## In3GaP4 in Pm-3m
DFT-PBEsol results
remark: doubtful: the cell and its end members may not have kept one structure
mixing enthalpy with respect to Fm-3m InP and Fm-3m GaP: 33.74 meV per atom